Q: What does r²SCAN give for KPO2F2 (potassium difluorophosphate) (space group Pnma)?
A: The oxygen electric field gradient (Vzz) is 7.58 ×10²¹ V/m², the electric field gradient asymmetry η at the oxygen nucleus is 0.21, the magnitude of CQ(O) is 4.69 MHz and the O NQR frequency ν_NQR (highest line) is 1.40 MHz.

Task: estimate the r²SCAN result for Ag1 Ca1 (space group Cmcm).
Answer: second-order elastic constant C44 21.3 GPa, second-order elastic constant C55 22.0 GPa and second-order elastic constant C66 15.5 GPa

Q: What does r²SCAN give for NiCo2S4 (nickel cobalt sulphide) (space group P4122)?
A: The magnetization M is 0.24 μ_B/atom.

Task: estimate the r²SCAN result for F3 Zn1 (space group R-3c).
Answer: mean Bader charge on zinc atoms 1.76 e and mean Bader charge on fluorine atoms -0.59 e

Task: estimate the r2SCAN+U result for FeVO4·H2O (space group P-1).
Answer: Pugh's ductility index (B/G) 1.55, longitudinal sound velocity 6.04 km/s, transverse sound velocity 3.55 km/s, average elastic wave velocity vm 3.94 km/s, T_Debye 533 K and κph,min 1.5 W m-1 K-1

Q: What does r2SCAN + spin-orbit coupling give for Ba1 Cs1 F6 Hg1 (space group Imma)?
A: The orbital magnetic moment of mercury with spins along the a axis is 0.067 μ_B and the orbital moment of Hg for c-axis magnetisation is 0.076 μ_B.

Q: What does HSE06 give for AgPbBiCl6 (space group P-31c)?
A: The calculated direct gap Eg^dir is 3.71 eV, the calculated energy gap including spin-orbit interaction is 2.46 eV and the calculated direct gap Eg,dir with spin-orbit coupling included is 2.46 eV.

Task: estimate the r2SCAN+U result for Ag2 Ba1 Mn1 O8 V2 (space group P-3).
Answer: formation energy per atom -2.14 eV atom⁻¹

Q: What does r²SCAN give for Al9 Fe3 Mg1 (space group C2/m)?
A: The formation energy per atom is -0.17 eV atom⁻¹.

Q: What does r²SCAN give for K1 O12 P3 Sn2 (space group R-3c)?
A: The shear modulus G is 50.3 GPa, the Young's modulus E is 134 GPa, the Poisson's ratio is 0.33, the theoretical density is 3.73 g/cm³, the bulk modulus is 131 GPa and the A^U is 0.63.
Experiment gives K1 O12 P3 Sn2 (NASICON type, R-3) a density of 3.9443 g/cm³ (single crystal, 298 K, X-ray density, single-crystal X-ray diffraction).

Task: estimate the r²SCAN result for Ca1 Pt1 Sn3 (space group I4mm).
Answer: real part of the dielectric constant at a wavelength of 633 nm 1.3 and ε″(633 nm) 25

Q: What does r²SCAN give for BaZnO2 (barium zinc oxide) (space group R-3m)?
A: The second-order elastic constant C11 is 68.4 GPa, the second-order elastic constant C12 is 32.3 GPa, the second-order elastic constant C13 is 45.7 GPa, the second-order elastic constant C33 is 138 GPa, the second-order elastic constant C44 is 5.7 GPa and the second-order elastic constant C14 is -3.6 GPa.

Q: What does r2SCAN+U give for La4 Mg1 O12 Ti3 (space group P-1)?
A: The m*h (23° off [1−11]) is 4.6 m0, the m*h (16° off [011]) is 5.4 m0 and the m*h (18° off [110]) is 15 m0.

Q: What does r²SCAN give for the 155Gd Mössbauer spectrum of GdPS (space group Pnma)?
A: The average isomer shift relative to the SmPd3 source is 0.59 mm/s.

Q: What does r²SCAN give for Fe1 Rh2 Zn1 (space group P4/mmm)?
A: The Fe-3d N(EF) per eV per Fe atom is 0.10, the Rh-4d N(EF) per eV per Rh atom is 0.25 and the Zn-3d N(EF) per eV per Zn atom is 0.011.

Q: What does r²SCAN give for Ti1 V3 W2 (space group P-3m1) (remark: metallic, and in good metals electrons carry most of the heat)?
A: The Pugh's ductility index (B/G) is 2.57, the longitudinal sound velocity is 5.58 km/s, the transverse sound velocity is 2.83 km/s, the average elastic wave velocity vm is 3.17 km/s, the T_Debye is 383 K and the κph,min is 1.0 W m-1 K-1.